Simulation summary

CaZnGe (space group P6$_3$/mmc), r2SCAN-relaxed structure by LAK (remark: its Fermi surface is small, so slight doping could change this greatly) -> product ρλ of resistivity and mean free path (constant mean free path, along a) 173 ×10⁻¹⁶ Ω m², product ρλ of resistivity and mean free path (constant mean free path, along c) 174 ×10⁻¹⁶ Ω m², product ρλ of resistivity and mean free path (constant mean free path, from the conductivity's mean over directions) 173 ×10⁻¹⁶ Ω m²
Zr$_2$InC MAX phase, r2SCAN-relaxed structure by HSE -> product ρλ of resistivity and mean free path (constant mean free path, along a) 16.1 ×10⁻¹⁶ Ω m², product ρλ of resistivity and mean free path (constant mean free path, along c) 75.4 ×10⁻¹⁶ Ω m², product ρλ of resistivity and mean free path (constant mean free path, from the conductivity's mean over directions) 21.9 ×10⁻¹⁶ Ω m²
Pd5InP (space group P4/mmm), r2SCAN structure by GGA-PBEsol -> product ρλ of resistivity and mean free path (constant mean free path, along a) 37.4 ×10⁻¹⁶ Ω m², product ρλ of resistivity and mean free path (constant mean free path, along c) 21.9 ×10⁻¹⁶ Ω m², product ρλ of resistivity and mean free path (constant mean free path, from the conductivity's mean over directions) 30.2 ×10⁻¹⁶ Ω m²
Ni5Ge3 (space group C2/c), r2SCAN structure, axes c < b < a by r²SCAN with spin–orbit coupling -> product ρλ of resistivity and mean free path (constant mean free path, from the conductivity's mean over directions) 14.1 ×10⁻¹⁶ Ω m²